Computed values

| Crystal | Case | Theory | Remark | Energy of the molecule beside the bond before it reacts (relative to the free gas and the empty glass) [eV] |
|---|---|---|---|---|
| amorphous SiOCN with 11% H (modelled as Si40O40N18C10H14) | reaction Si-O + H2O → Si-OH + H-O of one molecule with one Si-O bond, at one 1.62 Å bond picked as typical, with the attacked Si bonded to 3 O and 1 N, and the leaving O to 2 Si at an angle of 120° to the bond | rev-vdW-DF2 on r2SCAN+rVV10 geometries | not checked against measurements; the glass is a bond-switching model | -0.57 |
| amorphous hydrogenated silicon carbonitride (a-SiCN:H) containing 39 at.% hydrogen (Si36N22C28H54 model) | reaction Si-C + HF → Si-F + H-C of one molecule with one Si-C bond, at one 1.87 Å bond picked for a low transition state, with the attacked Si bonded to 4 C, and the leaving C to 1 H and 3 Si at angles of 85°, 104° and 123° to the bond | rev-vdW-DF2 on r2SCAN+rVV10 geometries | not checked against measurements; the glass is a bond-switching model | -0.55 |
| Si28B6P4O75 glass (a borophosphosilicate with Si, B and P in the atomic proportions 14:3:2) | reaction P=O + HF → P(F)-OH of one molecule with one P=O bond, at one 1.45 Å bond picked as typical, with the attacked P bonded to O at 1.45, O at 1.57, O at 1.57 and O at 1.58 Å, and the double bond's O to P at 1.45 Å, the 2nd of 2 such | r2SCAN on r2SCAN+rVV10 geometries | not checked against measurements; the glass is a bond-switching model | -0.75 |
| amorphous silicon nitride with 20 at.% incorporated H (SiN:H, simulated as Si44N62H26) | reaction Si-N + NH3 → Si-NH2 + H-N of one molecule with one Si-N bond, at one 1.78 Å bond picked for a low transition state, with the attacked Si bonded to 1 H and 3 N, and the leaving N to 3 Si at angles of 107° and 120° to the bond | PBE0-D3(BJ) on r2SCAN+rVV10 geometries | not checked against measurements; the glass is a bond-switching model | 0.25 |
| OSG (SiCOH) with two methyl groups per three Si atoms (modeled as Si27C18O45H54) | reaction Si-O + NH3 → Si-NH2 + H-O of one molecule with one Si-O bond, at one 1.64 Å bond picked for a low transition state, with the attacked Si bonded to 3 O and 1 C, and the leaving O to 2 Si at an angle of 130° to the bond | PBE0-D3(BJ) on r2SCAN+rVV10 geometries | not checked against measurements; the glass is a bond-switching model | -0.20 |
| hydrogenated amorphous silicon carbonitride (SiCN:H) with 21% H (modelled as Si46N32C26H28) | reaction Si-N + H2O → Si-OH + H-N of one molecule with one Si-N bond, at one 1.81 Å bond picked as typical, with the attacked Si bonded to 3 N and 1 C, and the leaving N to 3 Si at angles of 113° and 121° to the bond | r2SCAN on r2SCAN+rVV10 geometries | not checked against measurements; the glass is a bond-switching model; other bonds change too; this glass's gap and easiest reactions may be those of defects | -0.18 |
| amorphous SiO2 (OH/Si = 1/6, modeled as Si36O75H6) | reaction Si-OH + HF → Si-F + H2O of one molecule with one Si-OH bond, at one 1.61 Å bond picked as typical, with the attacked Si bonded to 4 O, and the leaving O to 1 H and 1 Si at an angle of 127° to the bond | r2SCAN on r2SCAN+rVV10 geometries | not checked against measurements; the glass is a bond-switching model | -0.41 |
| SiBCN (amorphous, 8 at% H, model formula Si28B24N54C8H10) | reaction Si-N + HF → Si-F + H-N of one molecule with one Si-N bond, at one 1.78 Å bond picked as typical, with the attacked Si bonded to 4 N, and the leaving N to 3 Si at angles of 111° and 122° to the bond | r2SCAN+rVV10 | not checked against measurements; the glass is a bond-switching model; this glass's gap and easiest reactions may be those of defects | -0.52 |
| hydrogenated amorphous silicon-carbon alloy (a-SiC:H) with 42 at.% H (model composition Si40C44H60) | reaction Si-H + NH3 → Si-NH2 + H2 of one molecule with one Si-H bond, at one 1.49 Å bond picked as typical, with the attacked Si bonded to 2 H and 2 C, and the leaving H to 1 Si | r2SCAN+rVV10 | not checked against measurements; the glass is a bond-switching model | -0.09 |
| amorphous phase of LaAlO3 | reaction La-O + NH3 → La-NH2 + H-O of one molecule with one La-O bond, at one 2.59 Å bond picked as typical, with the attacked La bonded to 7 O, and the leaving O to 1 Al and 3 La at angles of 92°, 99° and 102° to the bond | PBE0-D3(BJ) on r2SCAN+rVV10 geometries | not checked against measurements; a learned potential made the glass; other bonds change too; the search is unsure in glasses with a metal | 0.08 |
| amorphous Ta2O5 | reaction Ta-O + H2 → Ta-H + H-O of one molecule with one Ta-O bond, at one 2.05 Å bond picked as typical, with the attacked Ta bonded to 6 O, and the leaving O to 3 Ta at angles of 108° and 124° to the bond | r2SCAN+rVV10 | not checked against measurements; a learned potential made the glass; the search is unsure in glasses with a metal | 0.53 |
| amorphous sp²-bonded BN | reaction B-N + H2 → B-H + H-N of one molecule with one B-N bond, at one 1.51 Å bond picked for a low transition state and for a low product, with the attacked B bonded to 3 N, and the leaving N to 3 B at angles of 105° and 135° to the bond | r2SCAN on r2SCAN+rVV10 geometries | not checked against measurements; the glass is a bond-switching model | 0.20 |
| amorphous phase of Si2N2O | reaction Si-O + HCl → Si-Cl + H-O of one molecule with one Si-O bond, at one 1.6 Å bond picked as typical, with the attacked Si bonded to 3 O and 1 N, and the leaving O to 2 Si at an angle of 145° to the bond | rev-vdW-DF2 on r2SCAN+rVV10 geometries | not checked against measurements; a learned potential made the glass | 1.97 |
| amorphous phase of Hf2Si2O5N2 | reaction Hf-O + H2O → Hf-OH + H-O of one molecule with one Hf-O bond, at one 2.02 Å bond picked for a low transition state, with the attacked Hf bonded to 3 O and 2 N, and the leaving O to 3 Hf at angles of 122° and 133° to the bond | r2SCAN+rVV10 | not checked against measurements; a learned potential made the glass; other bonds change too; the search is unsure in glasses with a metal | -1.84 |
| Si32C16O48H32 supercell representing OSG (SiCOH) with one CH2 bridge per three oxygen bridges | reaction Si-O + HCl → Si-Cl + H-O of one molecule with one Si-O bond, at one 1.63 Å bond picked as typical, with the attacked Si bonded to 3 O and 1 C, and the leaving O to 2 Si at an angle of 140° to the bond | rev-vdW-DF2 on r2SCAN+rVV10 geometries | not checked against measurements; the glass is a bond-switching model | -0.33 |
| carbon-doped oxide (SiCOH) with one CH3 per Si (amorphous Si22C22O33H66 model) | reaction Si-CH3 + NH3 → Si-NH2 + CH4 of one molecule with one Si-CH3 bond, at one 1.84 Å bond picked for a low transition state, with the attacked Si bonded to 3 O and 1 C, and the leaving C to 3 H and 1 Si at angles of 110°, 111° and 113° to the bond | r2SCAN on r2SCAN+rVV10 geometries | not checked against measurements; the glass is a bond-switching model | 0.06 |